DFT results

Calculations on BaPd2Ag4 in I4/mmm, #139 with SevenNet-l3i5 (machine-learned potential) yield an elastic constant C44 of 21.64 GPa and a Poisson's ratio (Hill average) of 0.368.
Calculations on a neutral Y vacancy in YZnAsO in R-3m, #166 (supercell size: 32 atoms, reference: pure elements) with r2SCAN+D3(BJ) yield a defect formation energy of 7.5 eV.
Calculations on RhIn2 in P-62m with r²SCAN yield a volume of 19 Å³ per atom.
Calculations on the (010) InGa4As4Sb surface in Cm, #8 (4.1 Å thin film) with PBEsol yield an ionization potential of 5.1 eV.
With r²SCAN, we obtain for a neutral As-on-In antisite (site 2 of 3) in In3Al3PAs5 in P1, #1 (supercell size: 36 atoms, reference: pure elements) a defect formation energy of 2.1 eV.
With HSE06, we obtain for Sc5BiSe4 in Immm, #71 a calculated band gap of 0.0 eV.
Calculations on TiAuAl in I4mm, #107 with MGGAC yield a calculated band gap of 0.0 eV.
Calculations on the (110) MgRh2Al surface in P4/mmm, #123 (4.2 Å thin film) with PBEsol yield a work function of 4.4 eV.
Calculations on the (100) FeSO4 surface in Pmn21, #31 (5.9 Å thin film) with GAM (remark: not the ground state) yield an ionization potential of 5.1 eV.
With PBEsol, we obtain for the (100) CaPtH4 surface in Immm, #71 (7.7 Å thin film) a surface energy of 0.6 J/m².
Calculations on Lu5ScAl2N in I4mm, #107 with PET-OMAD-S (machine-learned potential) yield a bulk modulus of 73 GPa.
Calculations on the (001) NiPS surface in P21/c, #14 (10.9 Å thin film) with HISS yield a calculated band gap of 0.0 eV.
Calculations on a neutral N vacancy (site 4 of 6) in ScAl2N3 in P3m1 (48-atom cell, from the pure elements) with optPBE-vdW yield a defect formation energy of 4.9 eV.
With rev-vdW-DF2, we obtain for a neutral B interstitial in Mg2RuPt9 in P4/mmm, #123 (supercell of 24 atoms) a density of states within about 0.4 eV of the Fermi level of 0.878 states/eV per atom.
Calculations on a neutral Ta vacancy in GaTaO4 in Pnc2 (24-atom cell, from the pure elements) with PBEsol yield a defect formation energy of 17.7 eV.
Calculations on RhNiCu2 in C2/m, #12 with r²SCAN (remark: without LO-TO splitting) yield a top optical phonon of 275 cm⁻¹.
Calculations on the (100) NiHfAs2 surface in P4/nmm, #129 (5.7 Å thin film) with r2SCAN+rVV10 yield a work function of 4.6 eV.
With r²SCAN, we obtain for the (11-20) Pt2NiAg surface in R-3m, #166 (8.2 Å thin film) a net moment of 0.4 μB per atom.
Calculations on a neutral H interstitial in Sr4RuFeO8 in Cmmm, #65 (supercell of 28 atoms) with r²SCAN yield a density of states within about 0.4 eV of the Fermi level of 0.174 states/eV per atom, a spin polarisation near the Fermi level of -98.78 %, a net spin moment of the cell of 15 μB and a largest spin moment on one atom of 3.906 μB.
With MACE-MPA-0 (machine-learned potential), we obtain for Sc6RuIr4 in Immm, #71 a transverse speed of sound in a polycrystal of 2.513 km/s and an elastic Debye temperature of 319.0 K.
Calculations on the (11-20) Ta2WMoP4 surface in P-6m2, #187 (8.1 Å thin film) with r²SCAN yield a mean distance to the nearest neighbour of 2.430 Å, a distance between the film's outermost nuclei of 6.796 Å and a shortest distance between two atoms of 2.375 Å.
With optB86b-vdW, we obtain for the (11-20) surface of KBiS2 in P-3m1 (8.1 Å film) (remark: doubtful: it includes the strain energy of another functional's geometry) a surface energy of 0.5 J/m².
With PET-OMAD-S (machine-learned potential), we obtain for the (100) In4GaP4As surface in Imm2, #44 (4.1 Å thin film) a surface energy of 0.6 J/m².
With vdW-DF3-opt2, we obtain for the (010) Sr2PdGe2 surface in C2/m, #12 (6.6 Å thin film) (remark: doubtful: it includes the strain energy of another functional's geometry) a surface energy of 1.0 J/m².